Computed values

At the binary-encounter-Bethe (BEB) theory on Hartree-Fock orbitals with an ωB97M-V threshold level, gaseous CMe4 (name: neopentane) (remark: not checked against measurements) shows a total cross section for ionization by electron impact at 100 eV of 13.7 Å², a total cross section for ionization by electron impact at 200 eV of 10.8 Å², a total cross section for ionization by electron impact at 500 eV of 6.27 Å² and a total cross section for ionization by electron impact at 1000 eV of 3.79 Å².
According to transition-state theory on HSE06-D3(BJ)//r2SCAN+rVV10, trimethylgallium adsorbed on a full inhibitor layer of aniline (bound by aniline + OH* → C6H6N* + H2O; 4.5 per nm²) on OH-terminated amorphous Al2O3 (7.2 OH nm⁻²) (lateral cell area 1.11 nm², under 10 Pa of gas) (remark: not checked against measurements; one patch of a glass that a learned potential made; the slab has a lower form; with estimated vibrations) has a log10 of the equilibrium fractional coverage by the intact molecule at 250 °C, ignoring reactions of -8.6.
According to DFT (r2SCAN), one fluorine atom introduced into the amorphous WSi2 structure (in one cell, at the highest saddle of the easiest endless path, with nearby atoms Si 1.70, W 2.15, Si 2.49 Å away) (remark: a learned potential made the glass) has a F net atomic charge (Bader partitioning) of -0.93 e, an approximate partial volume of F of 14.1 Å3 and a maximum host-atom displacement (Si atom) of 1.30 Å.
According to r2SCAN ΔSCF on r2SCAN+rVV10 geometries, an In atom (bonded to 3 C, and to O of the surface) of intact adsorbed InMe3 on hydroxylated α-cristobalite SiO2(101) (single silanols, 4.9 OH/nm²) (adsorbed at a surface density of 0.61 × 10¹⁴ per cm²) (remark: not checked against measurements) has an In 3d5/2 binding energy shift relative to In bonded to 3 C in gas-phase trimethylindium of -1.01 eV, an initial-state part of the In 3d5/2 shift (relative to In bonded to 3 C in gaseous InMe3) of -0.26 eV and a final-state (screening) part of the In 3d5/2 shift (relative to In bonded to 3 C in gaseous InMe3) of -0.75 eV.